Computed values

| formula | symmetry | case | functional | remark | result | lab value |
|---|---|---|---|---|---|---|
| Ag2Ru3Te7 | Pmn21 | - | r²SCAN | - | net magnetization 0.00 μB per atom | - |
| Ni$_5$Zn$_3$ | No. 65 | - | r²SCAN | - | rigidity modulus 68 GPa; elastic modulus 182 GPa | - |
| SrGe$_2$As$_2$ | No. 105 | temperature: 300, bands: hse06, carriers: holes, doping: 19 | AMSET without the carriers' screening of phonons (r²SCAN's bands fitted to HSE06's, with spin-orbit coupling) | - | μ$_h$ (AMSET, 300 K) 128 cm²/(V s); hole drift mobility along the second-best axis at T = 300 K from AMSET 131 cm²/(V s); relative contribution of polar optical phonons to hole scattering in the pure crystal at 300 K 100 %; intrinsic hole–polar-phonon scattering rate at 300 K 49.2 per ps; AMSET carrier mobility at a p-type doping level of 10¹⁹ cm⁻³ and T = 300 K 102 cm²/(V s); p-type conductivity at p = 10¹⁹ cm⁻³ and 300 K (AMSET) 163 S/cm | - |
| Si5As2 | Cmcm | (110) surface | r²SCAN | may be polar | surface energy 0.86 J m⁻² | - |
| CaZrO$_3$ | No. 148 | - | r²SCAN | - | bulk modulus B$_0$ 138 GPa | CaZrO3 (Pnma): bulk modulus = 154 GPa |
| CaGaC$_3$ | No. 191 | - | GGA-PBEsol | - | electron-phonon resistivity at 300 K 15.9 μΩ-cm | - |
| CaN$_2$ | No. 139 | - | r²SCAN | - | average volume per atom 12.9 Å³/atom | - |
| BaSnGe | No. 62 | - | r²SCAN | - | rigidity modulus 17 GPa; elastic modulus 43 GPa | - |
| alpha-GeTe | - | - | r²SCAN | - | net magnetization 0.00 μB per atom | - |
| BaGa$_2$O$_4$ | No. 33 | (110) surface plane | r²SCAN | may be polar | surface energy 1.22 J m⁻² | - |
| ZnBe3Se4 | I-42m | temperature: 300 | r²SCAN+rVV10 | - | LTC in the direction of easiest heat flow at 300 K from the phonon Boltzmann equation at the r2SCAN level 27.02 W/(m K); direction-averaged phonon thermal conductivity of the isotopically pure crystal at 300 K from the Boltzmann transport equation with r2SCAN 30.44 W/(m K); 4ph scattering rate Γ$_{4ph}$ normalised by the total rate for heat-carrying modes at 300 K (BTE with r2SCAN force constants) 6.1 %; mean free path above which phonons carry half of the heat at 300 K (Boltzmann transport, r²SCAN) 180.5 nm; lattice thermal conductivity κ$_a$ at 300 K from r2SCAN BTE calculations 27.02 W/(m K); BTE-calculated b-direction phonon thermal conductivity κ$_{ph}$ at 300 K in r2SCAN 27.02 W/(m K) | - |
| rock-salt BaS | Fm-3m | - | HSE | - | calculated smallest direct gap 3.28 eV; calculated energy gap including spin-orbit interaction 3.09 eV | smallest direct gap = 3.94 eV (NaCl type, single crystal, 2 K, direct gap at X point), band gap = 3.8 eV (rock salt) |
| Th3P4-type Th$_3$As$_4$ | - | temperature: 600, bands: hse06, carriers: electrons, doping: 19 | r²SCAN's bands fitted to HSE06's (with spin-orbit coupling) | - | E$_g$ of the adopted band structure in HSE06 with spin-orbit interaction 0.45 eV | - |
| TcAlSi | No. 129 | (001) surface plane | r²SCAN | - | work function 3.11 eV | - |
| BaWNF$_5$ | No. 4 | - | HSE | - | calculated smallest direct gap 4.47 eV; calculated energy gap including spin-orbit interaction 4.41 eV; mass density 5.28 g/cm³ | - |
| B2Te2O9 | Pnnn | - | HSE | - | enthalpy of formation -1.41 eV/atom | - |
| In4Ga3N7 | P31 | temperature: 300 | Boltzmann equation in PET-MAD, on a structure that the potential relaxed and DFT didn't | - | coherence fraction κ$_C$/κ$_L$ at 300 K (MLIP, BTE) 1.67 %; relative weight of the four-phonon channel in the scattering of phonons that carry heat, from MLIP-based Boltzmann transport at 300 K 3.8 %; κ-weighted median phonon MFP (MLIP, BTE, 300 K) 264.3 nm; phonon thermal conductivity along a at 300 K from the BTE with MLIP force constants 26.95 W/(m K); lattice contribution to the thermal conductivity along b at 300 K (Boltzmann transport, ML interatomic potential) 26.95 W/(m K); lattice thermal conductivity along [001] at 300 K obtained by solving the BTE with MLIP force constants 36.80 W/(m K) | - |
| ScTa3O6 | P-62m | - | HSE | - | calculated energy gap 1.59 eV | - |
| NaTaTe$_2$ | No. 194 | - | r²SCAN | - | rigidity modulus 33 GPa; elastic modulus 82 GPa | - |
| Rb$_6$PtGe$_2$O$_2$S$_6$ | No. 14 | - | rev-vdW-DF2 | - | average volume per atom 26.7 Å³/atom | - |
| L10 FePd | No. 123 | - | GGA-PBEsol | - | phonon-limited resistivity along the most conductive direction at 300 K 2.28 μΩ-cm; average phonon-limited current spin polarization 88 %; magnitude of the mean phonon-limited current spin polarization 88 %; highest spin polarisation of the phonon-limited conductivity along any direction 90 % | - |
| TlIn$_2$Pb | No. 123 | - | G0W0 from r²SCAN | - | G0W0 electron lifetime at 2 eV 9.3 fs; G0W0 electron inelastic scattering length at 2 eV 12.2 nm; G0W0 electron inelastic scattering length at 5 eV 2.6 nm; G0W0 hole lifetime at 2 eV 7.8 fs; hole λ$_{inel}$ (2 eV, G₀W₀) 8.2 nm | - |
| CaPt2Be2 | I4/mmm | - | r²SCAN | - | enthalpy of formation -0.75 eV/atom | - |
| orthorhombic ZnGeN$_2$ | - | temperature: 300 | Boltzmann equation in r²SCAN+rVV10 | - | isotropically averaged lattice contribution to the thermal conductivity at 300 K (vdW-corrected r2SCAN) 68.5 W/(m K); r2SCAN BTE phonon thermal conductivity κ$_{ph}$ in the direction of poorest heat conduction at 300 K 66.51 W/(m K); κ$_L$,max/κ$_L$,min at 300 K (r2SCAN, BTE) 1.08; r2SCAN BTE mode-averaged phonon linewidth normalized by frequency at 300 K 0.70 %; off-diagonal fraction κ$_{OD}$/κ$_L$ at 300 K (BTE, r2SCAN) 0.00 % | - |
| NiCu$_{11}$Al$_8$ | No. 166 | - | r²SCAN, from the optical spectrum | - | intraband plasma frequency 7.19 eV | - |
| Ti2FeNiSn2 | P-4m2 | - | r²SCAN | - | average volume per atom 17.9 Å³/atom | - |
| Cd$_2$NiO$_4$ | No. 91 | - | r²SCAN+U | - | net magnetization 0.00 μB per atom | - |
| β-CrPO$_4$ | - | - | PBEsol+U | - | electronic dielectric constant 4.11; frequency of the lowest-lying optical mode 191 1/cm; maximum zone-center phonon frequency with LO-TO splitting 1176 1/cm; Pekar factor 1/ε$_∞$ − 1/ε_0 0.121 | - |
| MgHfNi4 | F-43m | - | r²SCAN | - | enthalpy of formation -0.38 eV/atom | - |
| LaNdZr$_2$O$_7$ | No. 74 | - | HSE | 4f levels left out | calculated smallest direct gap 5.38 eV | - |
| Zr$_2$N | No. 136 | (111) surface plane | GGA-PBEsol | - | surface energy 2.16 J m⁻² | - |
| BiFeO$_4$ | No. 109 | - | r²SCAN+U | - | average volume per atom 12.1 Å³/atom | - |